compound & space group & experiment & theory & bulk modulus K [GPa] \\
\hline
orthorhombic YPdZn & No. 62 & - & DFT-r2SCAN & 97 \\
Pd5TlAs & P4/mmm & - & DFT-r2SCAN & 152 \\
NiAs-type RhTe & - & - & r²SCAN+rVV10 & 141 \\
monoclinic Ca$_4$Al$_2$Si$_2$O$_{11}$ & No. 5 & - & DFT-r2SCAN & 153 \\
orthorhombic CaZrO$_3$ & No. 62 & bulk modulus 154 GPa & r²SCAN+rVV10 & 167 \\
tetragonal SrCu$_9$Zn$_2$ & No. 141 & - & DFT-r2SCAN & 108 \\
monoclinic Pb$_2$Ti$_3$O$_8$ & No. 12 & - & r²SCAN+rVV10 & 95 \\
rhombohedral CaGdO$_2$ & No. 166 & - & DFT-r2SCAN & 135 \\